Simulation summary

| Crystal | Space group | Functional | Result |
|---|---|---|---|
| Ni2AuSn4 | R-3m, No. 166 | r²SCAN | PDOS(E_F) of nickel 3d orbitals per eV per atom of Ni 0.40; PDOS(E_F) of gold 5d orbitals per eV per atom of Au 0.10; PDOS(E_F) of tin 5s orbitals per eV per atom of Sn 0.085; PDOS(E_F) of tin 5p orbitals per eV per atom of Sn 0.27 |
| Nb2VC2 | C2/m | r²SCAN | PDOS(E_F) of niobium 4d orbitals per eV per atom of Nb 0.46; PDOS(E_F) of vanadium 3d orbitals per eV per atom of V 0.92; PDOS(E_F) of carbon 2p orbitals per eV per atom of C 0.077 |
| Ba6Te5 | C2/m, No. 12 | r²SCAN+rVV10 | PDOS(E_F) of barium 5d orbitals per eV per atom of Ba 0.70; PDOS(E_F) of tellurium 5s orbitals per eV per atom of Te 0.010; PDOS(E_F) of tellurium 5p orbitals per eV per atom of Te 0.027 |
| Ca6Ag2Al | Immm, No. 71 | r²SCAN | PDOS(E_F) of calcium 3d orbitals per eV per atom of Ca 0.56; PDOS(E_F) of silver 4d orbitals per eV per atom of Ag 0.029; PDOS(E_F) of aluminum 3p orbitals per eV per atom of Al 0.95 |
| Co2PtNb4Se12 | C2/m | r²SCAN+rVV10 | PDOS(E_F) of cobalt 3d orbitals per eV per atom of Co 0.072; PDOS(E_F) of platinum 5d orbitals per eV per atom of Pt 0.37; PDOS(E_F) of niobium 4d orbitals per eV per atom of Nb 0.28; PDOS(E_F) of selenium 4p orbitals per eV per atom of Se 0.091 |
| YHfSi | P4/nmm | r²SCAN | PDOS(E_F) of yttrium 4d orbitals per eV per atom of Y 0.59; PDOS(E_F) of hafnium 5d orbitals per eV per atom of Hf 0.85; PDOS(E_F) of silicon 3p orbitals per eV per atom of Si 0.18 |
| MgRh3In3 | R-3m, No. 166 | r²SCAN | PDOS(E_F) of rhodium 4d orbitals per eV per atom of Rh 0.50; PDOS(E_F) of indium 5s orbitals per eV per atom of In 0.035; PDOS(E_F) of indium 5p orbitals per eV per atom of In 0.31 |
| Sn4SbTe2Se | P2/m, No. 10 | r²SCAN+rVV10 | PDOS(E_F) of tin 5s orbitals per eV per atom of Sn 0.18; PDOS(E_F) of tin 5p orbitals per eV per atom of Sn 0.21; PDOS(E_F) of antimony 5s orbitals per eV per atom of Sb 0.028; PDOS(E_F) of antimony 5p orbitals per eV per atom of Sb 0.64; PDOS(E_F) of tellurium 5s orbitals per eV per atom of Te 0.022; PDOS(E_F) of tellurium 5p orbitals per eV per atom of Te 0.39 |
| YRhGa6 | P4/mmm, No. 123 | r²SCAN | PDOS(E_F) of yttrium 4d orbitals per eV per atom of Y 0.38; PDOS(E_F) of rhodium 4d orbitals per eV per atom of Rh 0.28; PDOS(E_F) of gallium 4s orbitals per eV per atom of Ga 0.039; PDOS(E_F) of gallium 4p orbitals per eV per atom of Ga 0.21 |
| Y3Pd4Ge4 | Immm | r²SCAN | PDOS(E_F) of yttrium 4d orbitals per eV per atom of Y 0.70; PDOS(E_F) of palladium 4d orbitals per eV per atom of Pd 0.34; PDOS(E_F) of germanium 4s orbitals per eV per atom of Ge 0.033; PDOS(E_F) of germanium 4p orbitals per eV per atom of Ge 0.48 |
| BaCoZn2Ga | P4/mmm, No. 123 | r²SCAN | PDOS(E_F) of barium 5d orbitals per eV per atom of Ba 0.70; PDOS(E_F) of cobalt 3d orbitals per eV per atom of Co 0.37; PDOS(E_F) of zinc 3d orbitals per eV per atom of Zn 0.007; PDOS(E_F) of gallium 4s orbitals per eV per atom of Ga 0.011; PDOS(E_F) of gallium 4p orbitals per eV per atom of Ga 0.16 |
| Fe10AlB3 | Fm-3m, No. 225 | r²SCAN | PDOS(E_F) of iron 3d orbitals per eV per atom of Fe 0.45; PDOS(E_F) of aluminum 3p orbitals per eV per atom of Al 0.34; PDOS(E_F) of boron 2p orbitals per eV per atom of B 0.22 |
| Ca2Cu3ZnP4 | P-4m2 | r²SCAN | PDOS(E_F) of calcium 3d orbitals per eV per atom of Ca 0.059; PDOS(E_F) of copper 3d orbitals per eV per atom of Cu 0.076; PDOS(E_F) of zinc 3d orbitals per eV per atom of Zn 0.003; PDOS(E_F) of phosphorus 3p orbitals per eV per atom of P 0.18 |
| CaTi2S4 | C2/m | r²SCAN | PDOS(E_F) of calcium 3d orbitals per eV per atom of Ca 0.045; PDOS(E_F) of titanium 3d orbitals per eV per atom of Ti 0.66; PDOS(E_F) of sulfur 3p orbitals per eV per atom of S 0.050 |
| La3InGa3 | C2/m | r²SCAN | PDOS(E_F) of lanthanum 5d orbitals per eV per atom of La 0.79; PDOS(E_F) of lanthanum 4f orbitals per eV per atom of La 0.065; PDOS(E_F) of indium 5s orbitals per eV per atom of In 0.018; PDOS(E_F) of indium 5p orbitals per eV per atom of In 0.17; PDOS(E_F) of gallium 4s orbitals per eV per atom of Ga 0.017; PDOS(E_F) of gallium 4p orbitals per eV per atom of Ga 0.27 |
| MnFe14Ga | Cmmm | r²SCAN | PDOS(E_F) of manganese 3d orbitals per eV per atom of Mn 0.95; PDOS(E_F) of iron 3d orbitals per eV per atom of Fe 0.64; PDOS(E_F) of gallium 4s orbitals per eV per atom of Ga 0.060; PDOS(E_F) of gallium 4p orbitals per eV per atom of Ga 0.23 |
| YCuO3 | P63cm, No. 185 | r²SCAN | PDOS(E_F) of yttrium 4d orbitals per eV per atom of Y 0.007; PDOS(E_F) of copper 3d orbitals per eV per atom of Cu 0.30; PDOS(E_F) of oxygen 2p orbitals per eV per atom of O 0.14 |
| SrMgPdGe2 | I-4m2 | r²SCAN | PDOS(E_F) of strontium 4d orbitals per eV per atom of Sr 0.26; PDOS(E_F) of palladium 4d orbitals per eV per atom of Pd 0.27; PDOS(E_F) of germanium 4s orbitals per eV per atom of Ge 0.031; PDOS(E_F) of germanium 4p orbitals per eV per atom of Ge 0.40 |
| La4SnTe2Se | P2/m | r²SCAN+rVV10 | PDOS(E_F) of selenium 4p orbitals per eV per atom of Se 0.039 |
| Y3RhPd2Sn3 | P-62m, No. 189 | r²SCAN | PDOS(E_F) of yttrium 4d orbitals per eV per atom of Y 0.52; PDOS(E_F) of rhodium 4d orbitals per eV per atom of Rh 0.22; PDOS(E_F) of palladium 4d orbitals per eV per atom of Pd 0.11; PDOS(E_F) of tin 5s orbitals per eV per atom of Sn 0.013; PDOS(E_F) of tin 5p orbitals per eV per atom of Sn 0.29 |
| Sc4NiRu3 | P4/mmm, No. 123 | r²SCAN | PDOS(E_F) of scandium 3d orbitals per eV per atom of Sc 0.35; PDOS(E_F) of nickel 3d orbitals per eV per atom of Ni 0.22; PDOS(E_F) of ruthenium 4d orbitals per eV per atom of Ru 0.29 |
| PaRuB4 | Cmmm, No. 65 | r²SCAN | PDOS(E_F) of protactinium 6d orbitals per eV per atom of Pa 0.28; PDOS(E_F) of protactinium 5f orbitals per eV per atom of Pa 1.08; PDOS(E_F) of ruthenium 4d orbitals per eV per atom of Ru 0.56; PDOS(E_F) of boron 2p orbitals per eV per atom of B 0.11 |
| Mg5Pd6Sb | Cmmm, No. 65 | r²SCAN | PDOS(E_F) of palladium 4d orbitals per eV per atom of Pd 0.22; PDOS(E_F) of antimony 5s orbitals per eV per atom of Sb 0.088; PDOS(E_F) of antimony 5p orbitals per eV per atom of Sb 0.57 |
| La6Sb2AsTe3 | C2/m | r²SCAN+rVV10 | PDOS(E_F) of tellurium 5s orbitals per eV per atom of Te 0.002; PDOS(E_F) of tellurium 5p orbitals per eV per atom of Te 0.067 |